Calculated properties

compound; space group; system; observed; functional; remark; result
fcc Fe(100); -; Fe termination above Fe; Fe (γ, Fm-3m): work function = 4.68 eV (photoelectric); DFT (r2SCAN); -; E_vac − EF 4.5 eV
tetragonal Cu₂MgS₄Ti; I4̄2m, #121; aluminum-on-magnesium substitution; -; r2SCAN with HSE06 band edges; further charges may be stable; "no. of unpaired electrons for defect charge +1 0.00; no. of unpaired electrons for defect charge 0 1"
BiSiTe3; R-3; (10-17) surface, ending in Te over Te (out of SiTe), Si (out of SiTe), BiTe and Te, from the bulk band edges; -; hybrid DFT (HSE06); -; conduction band minimum below the vacuum level 4.0 eV
MgAl2S4; R-3m; interstitial Al; -; r2SCAN+rVV10 with HSE06 band edges; further charges may be stable; luminescence band width at 300 K for capture of an electron by the defect with charge +2 0.53 eV
monoclinic BS₄SbSn(001); P2₁, #4; SbS termination above BS; -; r2SCAN+rVV10; -; mean of the two principal surface stresses (tension positive) 0.0 N/m
Bi₀.₇₃₃As₁.₂₆₇Te₃; R3̄m, #166; substitutionally disordered alloy; -; r2SCAN+rVV10; -; mean atomic volume 31 Å3/atom
orthorhombic BaCuSe₃Y(011); Cmcm, #63; Cu termination above Se; -; r2SCAN+rVV10; -; Cu surface-atom displacement along the outward normal, referenced to the slab center -0.43 Å
scheelite-type BiF₄Li(101); -; F termination above Li, from the bulk band edges; -; DFT (r2SCAN); -; conduction band minimum below the vacuum level 2.5 eV
Cu2Sb-type MnAlGe; P4/nmm; (101) surface, ending in Al over Mn; -; DFT (r2SCAN); -; sphere-integrated magnetisation of the outermost manganese atoms 3.38 μ_B
Mg2GaPN4; Pmn21; Ga on N's site, site 4b at 0.22 0.81 0.09; -; r2SCAN with HSE06 band edges; further charges may be stable; "charge-state transition level (-1/-2) referenced to the VBM 3.96 eV; charge-state transition level (-1/-2) under the CBM 0.09 eV"
monoclinic GeS₃Sn; P2₁/c, #14; germanium interstitial; -; r2SCAN+rVV10 with HSE06 band edges; further charges may be stable; "0–0 transition energy for electron capture starting from charge state +1 1.21 eV; reorganization energy for electron capture by the q = +1 defect 0.71 eV; peak emission energy Eem for electron capture at charge +1 (if radiative) 0.50 eV; luminescence band width at 300 K for capture of an electron by the defect with charge +1 0.46 eV"
trirutile F₆Li₂Ti(101); -; LiF termination above F; -; DFT (r2SCAN); -; "Li surface-atom displacement along the outward normal, referenced to the slab center -0.33 Å; F surface-atom displacement along the outward normal, referenced to the slab center -0.01 Å"
trigonal In₄O₉Sc₂; P3̄c1, #165; oxygen vacancy, site 12g at 0.04 0.36 0.92, in the growth that favours it most; -; r2SCAN with HSE06 band edges; further charges may be stable; defect formation energy at mid-gap 0.39 eV
In2AlP3; I-4m2; (001) surface, ending in half a plane of In over P and Al, from the bulk band edges; -; DFT (r2SCAN); -; valence band maximum below the vacuum level 5.0 eV
Cd2GeSiP4; I-4; Ge on Cd's site, site 2a at 0 0 0; -; r2SCAN with HSE06 band edges; -; photoluminescence linewidth at 300 K for recombination of a valence-band hole with the defect in charge state 0 0.31 eV
AgInTe2; I-42d; (001) surface, ending in half a plane of Te over AgIn; -; r2SCAN+rVV10; -; Te surface-atom displacement along the outward normal, referenced to the slab center 0.01 Å
cubic S₃SeZn₄; P4̄3m, #215; aluminum-on-zinc substitution; -; r2SCAN with HSE06 band edges; -; "charge-state transition level (+1/0) referenced to the VBM 3.00 eV; charge-state transition level (+1/0) under the CBM 0.03 eV"
triclinic CuPS₅Ti; P1̄, #2; -; -; hybrid DFT (HSE06); -; theoretical monolayer bandgap Eg 1.44 eV
MgO(210); -; MgO termination above MgO, from the bulk band edges; MgO (Fm-3m): ionisation energy = 6.7 eV (MIES); DFT (r2SCAN); -; valence band maximum below the vacuum level 5.6 eV
rhombohedral GaInO₄Zn; R3m, #160; iridium-on-indium substitution; -; hybrid DFT (HSE06); -; "E_ZPL (hole capture, initial charge 0) 1.79 eV; Franck-Condon shift dFC for capture of a hole by a center of charge 0 0.70 eV; mean phonon energy of the q → q + 1 hole-capture transition with q = 0 64 meV; HR factor S, lower limit (h⁺ capture, charge state 0) 10.9; classical activation energy for non-radiative capture of a hole by the defect with charge 0 0.42 eV; peak emission energy Eem for hole capture at charge 0 (if radiative) 1.09 eV"
Zr2Si; I4/mcm; (101) surface, ending in Zr over Si; -; DFT (r2SCAN); -; Zr surface-atom displacement along the outward normal, referenced to the slab center -0.14 Å
lithium niobite (LiNbO₂); -; oxygen vacancy, in the growth that favours it most; -; r2SCAN with HSE06 band edges; -; "charge-state 0 formation energy (EF at the VB maximum) 0.95 eV; charge-state -1 formation energy (EF at the VB maximum) 2.60 eV; charge-state -2 formation energy (EF at the VB maximum) 4.77 eV"
HfRuSb; F-43m; (100) surface, ending in half a plane of Ru over HfSb; -; DFT (r2SCAN); -; mean of the two principal surface stresses (tension positive) 1.3 N/m
tetragonal AsBaFZn; P4/nmm, #129; antisite arsenic on the fluorine sublattice; -; hybrid DFT (HSE06); -; "charge-state transition level (+1/0) referenced to the VBM 0.39 eV; charge-state transition level (+1/0) under the CBM 0.61 eV"
orthorhombic MgN₂Sn; -; hydrogen in an interstitial position; -; hybrid DFT (HSE06); -; "charge-state transition level (+1/0) referenced to the VBM 2.24 eV; charge-state transition level (+1/0) under the CBM 0.03 eV"
Sn₀.₃₇Hf₀.₆₃Se₂; P3̄m1, #164; substitutionally disordered alloy; -; r2SCAN+rVV10; -; ΔHf -1.1 eV per atom
Sr3W2O9; C2/c; C on O's site, site 8f at 0.24 0.43 0.26; -; r2SCAN with HSE06 band edges; -; "E_ZPL (hole capture, initial charge +1) 2.73 eV; Franck-Condon shift dFC for capture of a hole by a center of charge +1 1.27 eV; mean phonon energy of the q → q + 1 hole-capture transition with q = +1 68 meV; HR factor S, lower limit (h⁺ capture, charge state +1) 18.7; classical activation energy for non-radiative capture of a hole by the defect with charge +1 0.42 eV; peak emission energy Eem for hole capture at charge +1 (if radiative) 1.45 eV"
brannerite-type O₆V₂Zn; -; nitrogen-on-oxygen substitution, site 4i at 0.35 0 0.89, in the growth that favours it most; -; r2SCAN with HSE06 band edges; -; "charge-state +3 formation energy (EF at the VB maximum) -0.89 eV; charge-state +2 formation energy (EF at the VB maximum) 0.68 eV; charge-state 0 formation energy (EF at the VB maximum) 4.27 eV; charge-state -1 formation energy (EF at the VB maximum) 6.03 eV"
orthorhombic Br₃InMg(101); Pnma, #62; Br termination above In, from the bulk band edges; -; hybrid DFT (HSE06); -; valence band maximum below the vacuum level 6.3 eV
tetragonal BeCdGe₂P₄; I4̄, #82; hydrogen in an interstitial position; -; r2SCAN with HSE06 band edges; -; "0–0 transition energy for electron capture starting from charge state 0 0.96 eV; reorganization energy for electron capture by the q = 0 defect 0.46 eV; ⟨ħω⟩ (e⁻ capture, initial q = 0) 74 meV; classical energy barrier to non-radiative electron capture by the defect in charge state 0 0.14 eV; peak emission energy Eem for electron capture at charge 0 (if radiative) 0.50 eV; luminescence band width at 300 K for capture of an electron by the defect with charge 0 0.46 eV"
orthorhombic N₂OSi₂; -; hydrogen hopping between interstitial positions, charge state +1; -; hybrid DFT (HSE06); this method missed its lab check; migration barrier along [0 0 1] 1.59 eV
hexagonal CuIn₃La₃Pd₂(101̄0); P6̄2m, #189; La termination above Pd; -; DFT (r2SCAN); -; La surface-atom displacement along the outward normal, referenced to the slab center -0.21 Å